Simulation summary

PBEsol run on Sn2AuNi5 [No. 40], neutral V_Au, 48-atom cell, from the pure elements finished: defect formation energy = 0.27 eV
PET-OMat-S (machine-learned potential) run on Rh4CaP3 [No. 123], neutral P_Ca, 32-atom cell, from the pure elements finished: defect formation energy = 3.53 eV
r²SCAN+D3(BJ) run on La2Rh3Ge [R-3m], neutral Rh-on-Ge antisite, 24-atom cell, from the pure elements finished: defect formation energy = 1.00 eV
rVV10 run on paraelectric SbSI [No. 62], neutral V_I, 24-atom cell, from the pure elements finished: defect formation energy = 2.29 eV
HSE06 run on BiZnMg, neutral Mg_Bi in a sheet, 24-atom cell, from the pure elements (remark: doubtful: it includes the strain energy of another functional's geometry) finished: defect formation energy = 1.15 eV
r2SCAN run on Sn2CdPbTe4 [No. 10], neutral V_Sn (site 1 of 2), 32-atom cell, from the pure elements (remark: doubtful) finished: defect formation energy = 0.69 eV
HSE06 run on TaNbMo5P7 [P3m1], neutral H interstitial, 42-atom cell, from the pure elements (remark: doubtful: it includes the strain energy of another functional's geometry) finished: defect formation energy = -0.02 eV
MACE-MPA-0+D3(BJ) (machine-learned potential) run on Al4Ga2As3Sb3 [No. 156], neutral Ga_As (next to 1 Al and 3 Ga), 48-atom cell, from the pure elements finished: defect formation energy = 1.37 eV
SevenNet-0+D3(BJ) (machine-learned potential) run on W2SSe2Te [No. 156], neutral V_W (next to 3 Se and 3 Te), 24-atom cell, from the pure elements finished: defect formation energy = 1.67 eV
PBEsol run on Y8S7 [No. 139], neutral V_Y (site 3 of 3), 30-atom cell, S-rich finished: defect formation energy = -1.86 eV
LDA run on HgCd7S7Se [No. 160], neutral Se_S (site 6 of 7), 48-atom cell, from the pure elements (remark: doubtful: it includes the strain energy of another functional's geometry) finished: defect formation energy = 0.21 eV
HSE06 run on In3Pd12Sb [No. 123], neutral V_Pd (site 5 of 5), 32-atom cell, from the pure elements (remark: doubtful: it includes the strain energy of another functional's geometry) finished: defect formation energy = 1.11 eV
PBEsol run on Ta2Hf2C3 [No. 2], neutral Hf_i, 35-atom cell, from the pure elements (remark: doubtful: it relaxed to a cell whose proportions differ from the given one's by over 8%) finished: defect formation energy = 7.86 eV
MS-B86bl run on Al3Ag7Ca2 [No. 10], neutral Ag_Al (next to 7 Ag and 1 Al), 24-atom cell, from the pure elements (remark: doubtful: it includes the strain energy of another functional's geometry) finished: defect formation energy = 0.48 eV
rMS-RPBEl run on Sn2AuNi2 [No. 156], neutral Ni_Au, 30-atom cell, from the pure elements (remark: doubtful: it includes the strain energy of another functional's geometry) finished: defect formation energy = 0.20 eV
HSE06 run on SnGeSi4 [No. 164], neutral Si_Sn, 36-atom cell, from the pure elements (remark: doubtful: it includes the strain energy of another functional's geometry) finished: defect formation energy = -0.55 eV
mBEEF run on Ga6PSb5 [No. 25], neutral Sb_i, 24-atom cell, from the pure elements (remark: doubtful: it includes the strain energy of another functional's geometry) finished: defect formation energy = 3.50 eV
LDA run on Y8CSe3S4 [No. 166], neutral S_Se, 32-atom cell, from the pure elements (remark: doubtful: it includes the strain energy of another functional's geometry) finished: defect formation energy = -0.57 eV
HSE06 run on MoPd6Zn [P4/mmm], neutral Mo vacancy, 32-atom cell, from the pure elements (remark: doubtful: it includes the strain energy of another functional's geometry) finished: defect formation energy = 1.29 eV
HSE06+D3(BJ) run on In7GaSe6S2 [P1], neutral In vacancy (site 4 of 7), 32-atom cell, from the pure elements (remark: doubtful: it includes the strain energy of another functional's geometry) finished: defect formation energy = 3.03 eV
HSE06 run on In4Au3La [No. 123], neutral V_In, 32-atom cell, from the pure elements (remark: doubtful: it includes the strain energy of another functional's geometry) finished: defect formation energy = 1.44 eV
LDA run on CsInVCl6 [P312], neutral V interstitial, 27-atom cell, from the pure elements (remark: not the ground state; doubtful: it includes the strain energy of another functional's geometry) finished: defect formation energy = 1.96 eV
AM05 run on InMgCsAs2 [No. 12], neutral V_As (3-fold site), 30-atom cell, from the pure elements (remark: doubtful: it includes the strain energy of another functional's geometry) finished: defect formation energy = 1.62 eV
PBEsol run on Ga5P4Sb [No. 8], neutral Sb_P (site 4 of 4), 30-atom cell, from the pure elements finished: defect formation energy = 0.76 eV
MS2 run on OsSr2O6 [No. 147], neutral V_O, 27-atom cell, from the pure elements (remark: doubtful: it includes the strain energy of another functional's geometry) finished: defect formation energy = 1.32 eV
PBEsol run on NpAsS [No. 129], neutral As_i, 24-atom cell, from the pure elements finished: defect formation energy = 3.63 eV
rVV10 run on VMo2WTe8 [No. 25], neutral Vac_Te (site 3 of 4), 24-atom cell, from the pure elements (remark: doubtful: the cell, or its vacuum, may be too small for this result) finished: defect formation energy = 1.74 eV
r²SCAN+rVV10 run on IrFe7 [No. 139], neutral V_Ir, 32-atom cell, Ir-rich finished: defect formation energy = 3.07 eV
r2SCAN run on CaSr2BaSe4 [No. 10], neutral V_Se (next to 2 Ba, 1 Ca and 3 Sr), 32-atom cell, from the pure elements finished: defect formation energy = 5.07 eV
mBEEF run on AgRhMg5 [No. 123], neutral Ag_i, 28-atom cell, from the pure elements (remark: doubtful: it includes the strain energy of another functional's geometry) finished: defect formation energy = -0.89 eV
mBEEF run on AlGa3P2Sb2 [No. 156], neutral V_Sb (next to 3 Al and 1 Ga), 32-atom cell, from the pure elements (remark: doubtful: it includes the strain energy of another functional's geometry) finished: defect formation energy = 3.07 eV
TM run on TlK [No. 64], neutral O_i, 24-atom cell, Tl-rich (remark: doubtful: it includes the strain energy of another functional's geometry) finished: defect formation energy = -2.42 eV